DFT results

La7Bi3N2 (space group Cmmm, No. 65) by r2SCAN -> D(E) averaged from about 0.4 eV below to about 0.4 eV above EF 0.779 states/eV per atom
FeCo3Pt4 (space group I4/mmm, No. 139) by PBEsol -> D(E) averaged from about 0.4 eV below to about 0.4 eV above EF 1.052 states/eV per atom, spin polarisation of the electronic states near the Fermi level -50.41 %, largest on-site spin moment 3.026 μ_B
MnP-type PtSi, substitutional Zr on the Pt site, x_Zr = 25% by HSE06 -> D(E) averaged from about 0.4 eV below to about 0.4 eV above EF 0.356 states/eV per atom
FeCoSi (space group P-62m, No. 189), neutral Fe vacancy, 27-atom simulation cell by r2SCAN -> D(E) averaged from about 0.4 eV below to about 0.4 eV above EF 0.572 states/eV per atom, spin polarisation of the electronic states near the Fermi level -56.83 %, total magnetization of the cell 25.92 μ_B, largest on-site spin moment 2.837 μ_B
RhPtGe (space group F-43m), neutral Rh-on-Ge antisite, 24-atom cell by LDA -> D(E) averaged from about 0.4 eV below to about 0.4 eV above EF 0.579 states/eV per atom
A15 Mo3Al (space group Pm-3n) by HSE06 -> D(E) averaged from about 0.4 eV below to about 0.4 eV above EF 0.355 states/eV per atom
Ta2W3Mo2 (space group C2/m, No. 12), substitutional Hf on the Ta site, on 1 of 8 sublattice sites by PBEsol -> D(E) averaged from about 0.4 eV below to about 0.4 eV above EF 0.585 states/eV per atom
Sc4RhPd2Ga (space group R-3m, No. 166), substitutional Cu on the Pd site, on 1 of 8 sublattice sites by PBEsol -> D(E) averaged from about 0.4 eV below to about 0.4 eV above EF 0.634 states/eV per atom
Ti2TaAg3Al6 (space group I4mm, No. 107) by HSE06 -> D(E) averaged from about 0.4 eV below to about 0.4 eV above EF 0.432 states/eV per atom
Ca3Cu2O5 (space group Immm, No. 71), substitutional F on the O site (site 3 of 3), x_F = 20% by LDA -> D(E) averaged from about 0.4 eV below to about 0.4 eV above EF 0.156 states/eV per atom
InCrO2 (space group R-3m, No. 166), substitutional Hg on the In site, on 1 of 7 sublattice sites by r2SCAN -> D(E) averaged from about 0.4 eV below to about 0.4 eV above EF 0.200 states/eV per atom, spin polarisation of the electronic states near the Fermi level 84.55 %, total magnetization of the cell 20.33 μ_B, largest on-site spin moment 2.862 μ_B
Ni2ZnAl2 (space group P4/mbm, No. 127) by SG4 -> D(E) averaged from about 0.4 eV below to about 0.4 eV above EF 0.256 states/eV per atom
LaY2InO (space group P4/mmm, No. 123), neutral O interstitial, 30-atom simulation cell by HISS -> D(E) averaged from about 0.4 eV below to about 0.4 eV above EF 0.502 states/eV per atom
IrPt2PdSi4 (space group Pm, No. 6), substitutional Ge on the Si site (site 4 of 4), x_Ge = 25% by LDA -> D(E) averaged from about 0.4 eV below to about 0.4 eV above EF 0.251 states/eV per atom
Sr2MgAu3Al4 (space group P-4m2, No. 115), neutral Au vacancy (4-fold site), 30-atom simulation cell by BEEF-vdW -> D(E) averaged from about 0.4 eV below to about 0.4 eV above EF 0.508 states/eV per atom
UCu2As2 (space group P-3m1, No. 164), neutral Cu vacancy, 30-atom simulation cell by HSE06 -> D(E) averaged from about 0.4 eV below to about 0.4 eV above EF 0.178 states/eV per atom, spin polarisation of the electronic states near the Fermi level 31.21 %, total magnetization of the cell 11.07 μ_B, largest on-site spin moment 1.889 μ_B